First-principles data

[r2SCAN+rVV10] Cd4Se3S (Pmn21): lattice thermal conductivity along a at 300 K by the Boltzmann equation in r2SCAN = 4.41 W/(m K), lattice thermal conductivity along b at 300 K by the Boltzmann equation in r2SCAN = 4.63 W/(m K), lattice thermal conductivity along c at 300 K by the Boltzmann equation in r2SCAN = 4.96 W/(m K), free path beyond which half of the heat is carried at 300 K by the Boltzmann equation in r2SCAN = 152.2 nm, mean lattice thermal conductivity with one isotope of each element at 300 K by the Boltzmann equation in r2SCAN = 4.74 W/(m K), share of the heat-carrying phonons' scattering that is by four-phonon collisions at 300 K by the Boltzmann equation in r2SCAN = 40.5 %